Calculated properties

Crystal, Space group, Case, Method, Remark, Result
"metal-insulator-metal stack (amorphous SiO2, TiN(001) electrodes, O excess of 1.7 atoms/nm²)", -, added C atom (bonded to 3 Si at 1.74 to 1.81 Å; 2.7 Å into the amorphous SiO2 from the electrode's outer plane) at C on O's site (2.7 Å into the amorphous SiO2 from the electrode's outer plane) in a stack, r2SCAN, one small model of the interface; atoms move off their sites, Bader charge of C (ground state) -2.82 e; gain of electrons on the atom with a core hole (in the bands within about 1 eV of the Fermi level) -0.01
bare Cu(111) surface, -, "C atom (bonded to 3 H and N) of intact adsorbed MeNH2, areal coverage of 1.14 per square nanometer", r2SCAN on r2SCAN+rVV10 geometries, -, "Bader charge of C (ground state) 0.32 e; Bader charge of C (with the core hole, counting its charge) -0.82 e; adsorbate's gain of Bader electrons with the core hole (which overstates the charge transfer) 0.38"
surface-hydroxylated bixbyite-structured Y2O3(111) bearing 3.1 bridge-bonded OH per nm², -, "C atom (in C6H6N; bonded to H and 2 C; C-C 1.39 to 1.40 Å) of the adsorbed product of the step OH* + aniline → NHPh* + H2O, areal coverage of 0.52 per square nanometer", r2SCAN on r2SCAN+rVV10 geometries, the product may have lower forms, "Bader charge of C (ground state) -0.07 e; Bader charge of C (with the core hole, counting its charge) -1.28 e; adsorbate's gain of Bader electrons with the core hole (which overstates the charge transfer) 0.17"
am-Al2O3 with a surface F concentration of 7.2 at./nm², -, "C atom (bonded to 3 H and Si; one of 3 alike) of intact adsorbed SiMe3(NMe2), areal coverage of 0.90 per square nanometer", r2SCAN on r2SCAN+rVV10 geometries, "one small patch, and a learned potential made the glass; the surface is metastable, as it has a lower form; a bond of the surface opens", "Bader charge of C (ground state) -0.71 e; Bader charge of C (with the core hole, counting its charge) -1.40 e; adsorbate's gain of Bader electrons with the core hole (which overstates the charge transfer) 0.06; range of the initial-state C 1s shifts over the like atoms (highest less lowest) 0.42 eV"
clean β-Si3N4(0001) slab, -, "C atom (in CH3; bonded to 3 H, and to Si of the surface; one of 2 alike) of reacted AlMe2Cl (split into Al (on N), 2 × CH3 (on Si) and Cl (on Si)), areal coverage of 0.67 per square nanometer", r2SCAN on r2SCAN+rVV10 geometries, "the surface is metastable, as it has a lower form; other products may be lower", "Bader charge of C (ground state) -0.77 e; Bader charge of C (with the core hole, counting its charge) -1.40 e; adsorbate's gain of Bader electrons with the core hole (which overstates the charge transfer) 0.25"
"dehydrated amorphous SiO2 with strained, exposed Si sites and 1.4 free OH/nm²", -, "C atom (bonded to 2 H and 2 C; C-C 1.52 to 1.54 Å) of intact adsorbed BuPO3H2, areal coverage of 0.69 per square nanometer", r2SCAN on r2SCAN+rVV10 geometries, "one small patch, and a learned potential made the glass; the surface is metastable, as it has a lower form; at best metastable, as a reacted form is lower", "Bader charge of C (ground state) 0.12 e; Bader charge of C (with the core hole, counting its charge) -1.04 e; adsorbate's gain of Bader electrons with the core hole (which overstates the charge transfer) 0.06"
(2×1)-reconstructed Si(100) surface with each dimer atom capped by one H, -, "C atom (in C4H10AlO; bonded to 3 H and Al) of the adsorbed product of the step Si-H* + AlMe2(OiPr) → Si-AlMe(OiPr)* + CH4, areal coverage of 0.85 per square nanometer", r2SCAN on r2SCAN+rVV10 geometries, the product may have lower forms, "Bader charge of C (ground state) -0.75 e; Bader charge of C (with the core hole, counting its charge) -1.38 e; adsorbate's gain of Bader electrons with the core hole (which overstates the charge transfer) 0.25"
bare monoclinic HfO2(-111), -, "C atom (in C3H9Si; bonded to 3 H and Si; one of 3 alike) of the adsorbed product of the step SiMe3(NMe2) → SiMe3* + NMe2*, coverage 0.76 per nm²", r2SCAN on r2SCAN+rVV10 geometries, the product may have lower forms, "Bader charge of C (ground state) -0.75 e; Bader charge of C (with the core hole, counting its charge) -1.43 e; adsorbate's gain of Bader electrons with the core hole (which overstates the charge transfer) 0.12; range of the initial-state C 1s shifts over the like atoms (highest less lowest) 0.09 eV"
clean InP(110), -, "C atom (bonded to O and 2 C; one of 2 alike) of intact adsorbed acetylacetone (enol), areal coverage of 0.68 per square nanometer", r2SCAN on r2SCAN+rVV10 geometries, "less sure, as electrons probably drifted into a level that the hole pulls down", "Bader charge of C (with the core hole, counting its charge) -0.39 e; adsorbate's gain of Bader electrons with the core hole (which overstates the charge transfer) 0.59"
bare Rh(111) surface, -, "C atom (in C4MoO4; bonded to O and Mo; one of 2 alike) of reacted Mo(CO)6 (split into C4MoO4 (on Rh) and 2 × CO (on Rh)), areal coverage of 1.01 per square nanometer", r2SCAN on r2SCAN+rVV10 geometries, other products may be lower, "Bader charge of C (ground state) 0.89 e; Bader charge of C (with the core hole, counting its charge) 0.26 e; adsorbate's gain of Bader electrons with the core hole (which overstates the charge transfer) 0.93; range of the initial-state C 1s shifts over the like atoms (highest less lowest) 0.19 eV"
4H-SiC, P63mc, "Ge on Si's site, 4H polytype, charge 0, on the Si site with 4 C at 1.89 to 1.90 Å", r2SCAN, -, Bader charge of C (mean over 4 atoms 2.0 Å from the defect's centre) -2.47 e; Bader charge of Si (mean over 11 atoms 3.1 Å from the defect's centre) 2.77 e
gaseous diethylamine (HNEt2), -, "C atom (bonded to 3 H and C; one of 2 alike), isolated molecule", r2SCAN on r2SCAN+rVV10 geometries, -, "Bader charge of C (ground state) 0.00 e; Bader charge of C (with the core hole, counting its charge) -1.12 e"
cubic V, Im-3m, "C_i diffusion, at the top of the highest barrier on the 3D diffusion pathway, 8 V neighboring C", r2SCAN, "run without spin, though r2SCAN would give the crystal moments", Bader charge of C -1.76 e; Bader volume of C 10.9 Å³
bare Ru(0001) surface, -, "C atom (in CH3Ga; bonded to 3 H and Ga) of reacted GaMe3 (split into CH3Ga (on Ru) and 2 × CH3 (on Ru)), areal coverage of 0.99 per square nanometer", r2SCAN on r2SCAN+rVV10 geometries, other products may be lower, "Bader charge of C (ground state) -0.45 e; Bader charge of C (with the core hole, counting its charge) -1.20 e; adsorbate's gain of Bader electrons with the core hole (which overstates the charge transfer) 0.84"
bare Mo(110) surface, -, "C atom (bonded to H, 2 C and Co; one of 5 alike) of intact adsorbed CoCp(CO)2, areal coverage of 0.89 per square nanometer", r2SCAN on r2SCAN+rVV10 geometries, -, "Bader charge of C (ground state) -0.17 e; Bader charge of C (with the core hole, counting its charge) -1.25 e; adsorbate's gain of Bader electrons with the core hole (which overstates the charge transfer) 0.75; range of the initial-state C 1s shifts over the like atoms (highest less lowest) 0.20 eV"
bare GaN(10-10), -, "C atom (bonded to 2 C and N) of intact adsorbed aniline, coverage 1.01 per nm²", r2SCAN on r2SCAN+rVV10 geometries, "less sure, as electrons probably drifted into a level that the hole pulls down", "Bader charge of C (with the core hole, counting its charge) -0.88 e; adsorbate's gain of Bader electrons with the core hole (which overstates the charge transfer) 0.25"